Task: estimate the DFT-PBEsol result for a neutral Va_N center in tetragonal Zr2N2O (I4/mmm) (25-atom supercell, referenced to the pure elements).
Answer: defect formation energy 3.74 eV

Task: estimate the DFT-PBEsol result for a neutral Va_Cu center (4-fold site) in tetragonal Ba2MgCu3As4 (P-4m2) (30-atom supercell, referenced to the pure elements).
Answer: defect formation energy 0.53 eV

Q: What does DFT-PBEsol give for a neutral Fe vacancy in FePt6Cu (Fm-3m) (32-atom cell, from the pure elements) (remark: not the ground state)?
A: The defect formation energy is 1.49 eV.

Q: What does SOGGA give for a neutral N_i center in cubic TaNb6In (Pm-3) (32-atom supercell, referenced to the pure elements) (remark: doubtful: it includes the strain energy of another functional's geometry)?
A: The defect formation energy is -1.76 eV.

Q: What does MACE-MPA-0 (machine-learned potential) give for a neutral Va_S center in a sheet of WSTe (36-atom supercell, referenced to the pure elements)?
A: The defect formation energy is 2.51 eV.

Task: estimate the DFT-PBEsol result for a neutral Cs vacancy in CsRhSe2 (R3m) (28-atom cell, from the pure elements).
Answer: defect formation energy 1.45 eV

Q: What does BEEF-vdW give for a neutral Va_Np center in tetragonal neptunium hexaboride (NpB6) (P4/mmm) (boron-rich, 28 atoms/cell) (remark: doubtful: it includes the strain energy of another functional's geometry)?
A: The defect formation energy is 0.96 eV.

Q: What does DFT-r2SCAN give for a neutral Ag interstitial in Pd6AgBi (P4/mmm) (32-atom cell, from the pure elements)?
A: The defect formation energy is 3.67 eV.

Q: What does DFT-r2SCAN give for a neutral As vacancy (site 3 of 3) in In6PAs5 (R3) (48-atom cell, from the pure elements) (remark: doubtful)?
A: The defect formation energy is 3.02 eV.

Q: What does r²SCAN+rVV10 give for a neutral La interstitial in La2RhNi3Si4 (P-4m2) (30-atom cell, from the pure elements)?
A: The defect formation energy is 4.99 eV.

Q: What does DFT (LDA) give for a neutral Ga_i center in tetragonal GaAl3As2Sb2 (P-4m2) (32-atom supercell, referenced to the pure elements) (remark: doubtful: it includes the strain energy of another functional's geometry)?
A: The defect formation energy is 1.82 eV.

Q: What does r²SCAN+rVV10 give for a neutral Va_Ir center in tetragonal SrCaIr2Si2 (P4mm) (24-atom supercell, referenced to the pure elements) (remark: doubtful: it includes the strain energy of another functional's geometry)?
A: The defect formation energy is 2.51 eV.